With PET-MAD-S 1.6 (machine-learned potential), we obtain for Mg2Pb3S3Se2 in R-3m a volume of 24.1 Å³ per atom.
With r²SCAN, we obtain for Fr2Rb4IBr5 in #12 (remark: doubtful) a hole mass (harmonic mean over directions) of 2.554 m_e.
With LAK, we obtain for ordered Sn0.5Ge0.25Si0.25 in #5 (+1.2% uniaxial strain parallel to [100]) (remark: doubtful: the gap is so narrow that the bands may be crossed or inverted) a calculated band gap of 0.12 eV.
Calculations on Ga2AlAs3 in #21 with PBEsol (remark: without LO-TO splitting) yield a highest zone-center phonon frequency of 362 cm⁻¹.